Calculated properties

Compound	Space group	Case	Functional	Remark	Result
Cs3CuO	P6_3/mmc	+0.5% uniaxial strain parallel to [1-100]	PBEsol	doubtful	mean ε_trans -0.027 %
Ta2Rh	I4/mcm	-	PBEsol	-	lowest ω_opt(Γ) (< 0 if imaginary) 92.23 cm⁻¹
BiInSe3	-	two-dimensional crystal, +1.6% in-plane biaxial strain	PBEsol	-	calculated smallest direct gap 1.318 eV
Ir2PtNiSi4	Pm	-3% biaxial strain in the (100) plane	r2SCAN	-	average DOS within approximately ±0.2 eV of the Fermi level 0.250 states/eV per atom; E_strain 31.63 meV per atom; average in-plane stress (tensile positive) -12.18 GPa
half-Heusler HfNiSn	F-43m	-1.5% uniaxial strain parallel to [111]	PBE	doubtful: the gap is so narrow that the bands may be inverted	hole eff. mass (directional harmonic avg.) 0.539 m0
L12 PtNi3	Pm-3m	-	PBE	without LO-TO splitting	highest Γ-point phonon frequency 246 cm⁻¹
Sc2Os2O7	Fd-3m	-	SevenNet-0 (machine-learned potential)	-	polycrystalline longitudinal sound velocity 6.213 km/s; isotropic aggregate VS 3.019 km/s; Debye temperature ΘD from the average sound velocity 450.7 K
Fe2Ni	P-3m1	+1% biaxial strain in the (0001) plane	PBE	-	average DOS within approximately ±0.2 eV of the Fermi level 1.006 states/eV per atom; mean Fermi speed 2.914 10⁵ m/s; spin polarization ratio near the Fermi energy -66.91 %; maximum local spin moment 2.572 μB; E_strain 2.220 meV per atom; average in-plane stress (tensile positive) 2.920 GPa